First-principles data

α-cristobalite SiO2(101) with 4.9 single silanols per nm², band of the antisymmetric Zr-Cl stretch of Cl bonded to Zr (one mode per cell) at the reacting site after the step Hf-O-H* + ZrCl4 → Hf-O-ZrCl3* + HCl (earlier: HfCl4 binds at O-H and loses Cl as HCl, then H2O replaces the grafted group's Cl with OH, releasing HCl (three times)), 1.6 nm² cell by r²SCAN+rVV10 (remark: not checked against measurements; the product may have lower forms) -> infrared intensity (per cell, field normal to the surface) 46 km/mol
clean Si(001)-2×1, band of the Si-H stretch of SiH bonded to Ge and two Si (one mode per cell) at the reacting site after the step Si2H6(g) → Si2H5* + H* (at the two atoms of one dimer (bare Si and bare Ge)), 2.4 nm² cell by DFT (PBEsol) (remark: not checked against measurements; the product may have lower forms) -> infrared intensity (per cell, field normal to the surface) 7.4 km/mol